DFT results

- amorphous InGaZnO4 (cooled at 270 K/ps), Zn atom (bonded to 4 O at 1.93 to 2.10 Å), defect-free, quenched sample 4: r2SCAN (remark: such values missed their lab check; a learned potential made the glass) ⁶⁷Zn NMR quadrupolar coupling parameter C_Q 25.9 MHz, electric-field-gradient (EFG) asymmetry η 0.33